DFT results

Within one-shot HSE06 on r2SCAN+rVV10 orbitals and geometries, a free-standing (111) film of 8 cation layers cut from polar orthorhombic (Pca21) Hf0.5Zr0.5O2 (polar axis c, Hf and Zr in alternate planes, with 4 × (O replaced by 2 F) on each face per 45 Å² cell) (remark: this method missed its lab check; the k-mesh can miss a band edge) is found to have a bulk-based ionization potential (IP) of the positive polar face of 8.54 eV and a bulk-referenced IP on the negative side of the polarization of 11.36 eV.
Within one-shot HSE06 on r2SCAN+rVV10 orbitals and geometries, a free-standing cubic (P-43m) HfO₂(111) slab with 5 cation layers (at -3% biaxial strain, bare, held to its symmetry) (remark: not checked against measurements; keeps its phase only while its symmetry is held; the k-mesh can miss a band edge) is found to have an ionisation energy EI on the P+ side of 7.69 eV, an ionization potential (IP) of the negative polar face of 8.27 eV, an Eea (positively polarised face) of 1.87 eV, a P− surface electron affinity of 2.45 eV and a calculated VBM–CBM gap (counting any surface states) of 5.81 eV.